DFT results

We ran DFT-r2SCAN on RbSr2AsI2 [P-3m1] and found that its D_calc is 4.10 g/cm3, its energy relative to competing phases is 19 meV atom⁻¹ and its cohesive energy (E_coh) is 3.31 eV atom⁻¹.
When the (0001) surface of MnCuP [R-3m] is calculated with DFT-r2SCAN, the VBM depth below vacuum is 4.41 eV.
When LaMg2MnGaP4 [Pnma] is calculated with r2SCAN+rVV10, the magnetization M is 0.00 μB/atom.
We ran DFT-r2SCAN on a (001)-oriented Mn2Pd4As surface [P-4m2] and found that its surface energy is 1.05 J/m2.
When TlPb2BiSe4 [P4/mmm] is calculated with r2SCAN+rVV10, the formation energy from the elements is -0.49 eV atom⁻¹.
We ran DFT-r2SCAN on a (102)-oriented MoCo surface [P2_1/m] and found that its surface energy is 2.55 J/m2.
When Lu2CuFeO5 [Pmn2_1] is calculated with r2SCAN+U, the stabilisation energy of spiral magnetic order with respect to the lowest-energy collinear order is 6.3 meV per magnetic atom, the pitch length of the magnetic spiral is 12 Å, the departure from collinearity between the closest mutually rotated neighbouring moments in the spiral is 81 ° and the spin rotation per unit length along the spiral propagation direction is 288 ° per nm.
When a (10-11)-oriented Bi3RhZrIr3O14 surface [R-3m] is calculated with DFT-PBEsol, the surface energy is 1.09 J/m2.
When Ba2Fe3PdGe4 [P4_2/mcm] is calculated with DFT-r2SCAN, the mean atomic volume is 21.7 A^3/atom.
When WMo2O7 [Cc] is calculated with r2SCAN+rVV10, the mean atomic volume is 11.3 A^3/atom.
We ran r2SCAN+U on Cu5FeSc5CrO13 [P3m1] and found that its D_calc is 4.64 g/cm3 and its energy relative to competing phases is 29 meV atom⁻¹.
When LaV3SiBi [Amm2] is calculated with DFT-r2SCAN, the maximum on-site magnetic moment is 1.69 Bohr magnetons, the magnetization is 0.07 T and the modulus of the electron spin polarization P(EF) is 22 %.
When ZrCoNi2P [Pmm2] is calculated with r2SCAN+rVV10, the mean atomic volume is 13.0 A^3/atom.
We ran DFT-r2SCAN on Mg3CdS4 [P-43m] and found that its D_calc is 2.79 g/cm3, its energy relative to competing phases is 24 meV atom⁻¹ and its cohesive energy (E_coh) is 3.69 eV atom⁻¹.
We ran r2SCAN+U on Ca3Fe4V6O24 [P-1] and found that its formation energy from the elements is -2.41 eV atom⁻¹.
We ran DFT-r2SCAN on LiMnCrS3 [R3c] and found that its current spin polarization P (maximized over direction) is 0.00 %, its maximal altermagnetic spin-splitting energy is 0.00 eV, its average altermagnetic spin splitting is 0.000 eV and its energy by which the lowest altermagnetic ordering is favored over its best non-AM competitor is -2.6 meV per magnetic atom.
We ran DFT-PBEsol on LaScCo2C2 [P2_1] and found that its magnetization M is 0.00 μB/atom.
When CsRb5Te3 [P3m1] is calculated with HSEsol, the magnetization M is 0.00 μB/atom.
We ran DFT-r2SCAN on Ba4Mn2Hf2O11 [P4_2/mmc] and found that its magnetization M is 0.00 μB/atom.
We ran DFT-r2SCAN on YVCo3 [P-6m2] and found that its mean atomic volume is 14.2 A^3/atom.
We ran DFT-r2SCAN on Mn6IrGa [Fm-3m] and found that its D_calc is 8.72 g/cm3, its energy relative to competing phases is 42 meV atom⁻¹, its cohesive energy (E_coh) is 3.89 eV atom⁻¹ and its N(EF) is 0.75 per eV per atom.
We ran r2SCAN+rVV10 on Sc3InSe6 [P-6m2] and found that its mean atomic volume is 26.2 A^3/atom.
We ran DFT-r2SCAN on BaCr2Te4 [P2_1/m] and found that its mean atomic volume is 32.8 A^3/atom.
We ran DFT-r2SCAN on VFe2Ir [F-43m] and found that its shear modulus μ is 89 GPa and its Young's modulus is 234 GPa.
We ran DFT-r2SCAN on YAu2O4 [C2/c] and found that its compression modulus is 159 GPa.
When CrBC [Pnma] (treated as non-magnetic) is calculated with DFT-r2SCAN, the formation energy from the elements is 0.09 eV atom⁻¹.
We ran DFT-r2SCAN on paracelsian-type SrGa2Si2O8 and found that its D_calc is 3.79 g/cm3, its energy relative to competing phases is -26 meV atom⁻¹ and its cohesive energy (E_coh) is 5.82 eV atom⁻¹.
We ran DFT-r2SCAN on Tl5PbSi3 [P2_1/m] and found that its mean atomic volume is 27.0 A^3/atom.
When Zr9C [R3m] is calculated with DFT-r2SCAN, the D_calc is 6.36 g/cm3, the energy relative to competing phases is 25 meV atom⁻¹, the cohesive energy (E_coh) is 6.08 eV atom⁻¹ and the N(EF) is 0.67 per eV per atom.
When Al2GeSiTe6 [P1] is calculated with r2SCAN+rVV10, the formation energy from the elements is -0.25 eV atom⁻¹.
We ran r2SCAN+rVV10 on YTi3Sb4 [Fmmm] and found that its formation energy from the elements is -0.79 eV atom⁻¹.
We ran DFT-r2SCAN on CaPt3P2F2 [P1] and found that its mean atomic volume is 16.0 A^3/atom.